Calculated properties

lithium gallium telluride (LiGaTe2) in R32
functional: r2SCAN+rVV10
density: 3.68 g/cm³
energy above competing phases: 171 meV/atom
cohesive energy: 2.96 eV/atom

SbS in I41/a
functional: r2SCAN+rVV10
density: 3.53 g/cm³
cohesive energy: 3.14 eV/atom

Pd8CuSr7F48 in P-1
functional: r2SCAN meta-GGA
density: 4.28 g/cm³
energy above competing phases: 41 meV/atom
cohesive energy: 3.82 eV/atom

Bi2MnHo3Ca3 in P-62m
functional: r2SCAN meta-GGA
density: 6.59 g/cm³
energy above competing phases: 89 meV/atom
states at Fermi level: 0.51 per eV per atom

Sc5Zn6N9 in R-3m
functional: DFT-LDA
density: 5.68 g/cm³
energy above competing phases: -4 meV/atom

Hf4C3Sb2 in P-3m1, non-spin-polarized
functional: r2SCAN meta-GGA
density: 10.42 g/cm³
cohesive energy: 6.81 eV/atom
states at Fermi level: 0.152 per eV per atom

NbMg6Sb2N9 in C2/m
functional: r2SCAN+rVV10
density: 5.32 g/cm³
energy above competing phases: 22 meV/atom
cohesive energy: 4.50 eV/atom

Mg23Ba6 in Fm-3m
functional: DFT (PBEsol)
density: 2.69 g/cm³
energy above competing phases: -2 meV/atom
states at Fermi level: 0.71 per eV per atom

CdInAsTe in Pmn21
functional: r2SCAN meta-GGA
density: 5.64 g/cm³
energy above competing phases: 28 meV/atom
cohesive energy: 2.60 eV/atom

ZrHf2C2N in P4/nmm
functional: r2SCAN meta-GGA
density: 10.88 g/cm³
energy above competing phases: 18 meV/atom
cohesive energy: 7.83 eV/atom
states at Fermi level: 0.21 per eV per atom

SiOS3 in P31
functional: r2SCAN+rVV10
density: 2.00 g/cm³
energy above competing phases: 164 meV/atom
cohesive energy: 4.36 eV/atom

Ca3CsO in P4mm
functional: r2SCAN meta-GGA
density: 1.99 g/cm³
energy above competing phases: 95 meV/atom
cohesive energy: 3.15 eV/atom
states at Fermi level: 0.66 per eV per atom

TaRhSr2O6 in P21/c
functional: r2SCAN meta-GGA
density: 7.36 g/cm³
energy above competing phases: -33 meV/atom
cohesive energy: 6.13 eV/atom

GeWO4 in Cmmm
functional: r2SCAN+U
density: 8.51 g/cm³
energy above competing phases: 15 meV/atom

Ni9As8 in Fm-3m
functional: DFT (PBEsol)
density: 7.07 g/cm³
energy above competing phases: 106 meV/atom
states at Fermi level: 0.47 per eV per atom

YMnFeO4 in P2/m
functional: r2SCAN meta-GGA
density: 4.94 g/cm³
energy above competing phases: 31 meV/atom
cohesive energy: 5.89 eV/atom

cesium fluorosilicate (Cs2SiF6) in Fm-3m
functional: r2SCAN meta-GGA
density: 3.86 g/cm³
energy above competing phases: -87 meV/atom
cohesive energy: 4.69 eV/atom

Ga4Zn2Se5S3 in Cm
functional: r2SCAN meta-GGA
density: 4.68 g/cm³
energy above competing phases: 16 meV/atom
cohesive energy: 3.36 eV/atom

Cu4BC3N2 in P3m1
functional: r2SCAN+rVV10
density: 6.26 g/cm³
cohesive energy: 5.57 eV/atom
states at Fermi level: 0.268 per eV per atom

Mg2TaBO6 in Pnma
functional: r2SCAN meta-GGA
density: 5.63 g/cm³
energy above competing phases: 2 meV/atom
cohesive energy: 6.46 eV/atom

ScSCl in Pmmn
functional: r2SCAN+rVV10
density: 2.71 g/cm³
energy above competing phases: -2 meV/atom
cohesive energy: 5.20 eV/atom

Ag2SiS3 in Cmc21
functional: r2SCAN+rVV10
density: 4.51 g/cm³
energy above competing phases: 16 meV/atom
cohesive energy: 3.85 eV/atom
experiment: Ag2SiS3 (monoclinic, P21/c): density = 4.3988 g/cm³ (calculated from X-ray cell)

Ti3Zn2O8 in Cmc21
functional: r2SCAN meta-GGA
density: 4.74 g/cm³
cohesive energy: 5.84 eV/atom
experiment: ZnTi1.5O4 (alloy, spinel, Fd-3m): density = 4.52 g/cm³ (X-ray density)

Zr3UC4 in Cmmm
functional: r2SCAN meta-GGA
density: 8.50 g/cm³
energy above competing phases: 17 meV/atom
cohesive energy: 7.44 eV/atom
states at Fermi level: 0.43 per eV per atom